Computed values

With r²SCAN, we obtain for Co2RhSi (Cmcm) a max. atomic moment of 1.69 Bohr magnetons, a volume magnetization μ_0M of 0.00 T, a modulus of the electron spin polarization P(E_F) of 0.00 % and an energy gain of the FM state over the most stable alternative spin configuration of -17 meV per magnetic atom. Calculations on Ag5(BF4)2F4 (P-1) with r²SCAN yield a cell volume per atom of 13.1 Å³/atom.